Calculated properties

r2SCAN+rVV10 predicts that an N atom (in C6H4N3; bonded to N and C) of reacted benzotriazole (split into C6H4N3 (on Hf) and H (on O)) on bare monoclinic HfO2(-111) (coverage 0.76 per nm²) (remark: other products may be lower) has a bond length N-N of 1.30 Å, a bond length N-C of 1.36 Å and a height above the adsorbate-free surface's top heavy atom of 2.1 Å.

RPBE at r2SCAN's lattice predicts that N on the O site complexed with N on the O site (N$_{\mathrm{O}}$–N$_{\mathrm{O}}$) in theta-Al$_{2}$O$_{3}$ (No. 12) (charge state +2, 3-coordinated O site, C$_{i}$ site symmetry) has a bond length N-N (at the defect) of 1.275 Å.

r2SCAN meta-GGA gives B on Al's site next to interstitial N in wurtzite AlN (P63mc) (charge +3, Cs symmetry) (remark: the structure may be metastable in r2SCAN) a bond length N-N (the shortest at the defect) of 1.296 Å, a mean distance from B to 3 N neighbours (for the defect's B) of 1.460 Å and a net spin moment of 0 μB.

r2SCAN+rVV10 predicts that an N atom (bonded to N and O) of intact adsorbed N2O on bare anatase-phase TiO$_{2}$ (101) substrate (coverage 0.86 × 10¹⁴ cm⁻²) has a bond length N-N of 1.13 Å, a bond length N-O of 1.17 Å and a height above the adsorbate-free surface's top heavy atom of 1.9 Å.

r2SCAN+rVV10 predicts that an N atom (bonded to N and 3 Ti of the surface) of adsorbed atomic N on TiN(111), with a full layer of NH in the places of the next N (coverage 1.08 per nm²) (remark: an idealized termination; a bond of the surface opens) has a bond length N-N (to the surface) of 1.36 Å, a shortest bond length N-Ti (to the surface) of 1.99 Å, a longest bond length N-Ti (to the surface) of 2.04 Å and a height above the adsorbate-free surface's top heavy atom of 0.1 Å.